Calculated properties

Within DFT-r2SCAN, the (11-20) surface of Ba2TlPCl2 (P-6m2) (6.6 Å film) is found to have an average nearest-neighbor distance ⟨dNN⟩ of 2.992 Å, a z_max − z_min of the slab's atomic positions of 4.523 Å and a minimum interatomic distance of 2.849 Å.

The (100) face of MoAl4 (I4/m, no. 87) (slab thickness = 6.5 Å) was studied in DFT-r2SCAN, where its average nearest-neighbor distance ⟨dNN⟩ equals 2.676 Å, its z_max − z_min of the slab's atomic positions equals 5.991 Å and its minimum interatomic distance equals 2.622 Å.

Within DFT-r2SCAN, the (10-10) face of MgCuP (P6_3mc, no. 186) (slab thickness = 10.2 Å) is found to have an average nearest-neighbor distance ⟨dNN⟩ of 2.388 Å, a z_max − z_min of the slab's atomic positions of 8.886 Å and a minimum interatomic distance of 2.195 Å.

Within DFT-PBEsol, a (100) film of Ag8Cu (about 9 Å thick ({731} on the underlying cubic axes), with Zn for the outermost Ag) is found to have an average nearest-neighbor distance ⟨dNN⟩ of 2.653 Å, a thickness d from the bottommost to the topmost atom of 7.984 Å and a minimum distance d_min from a substitution site to any atom in the rest of the slab of 2.496 Å.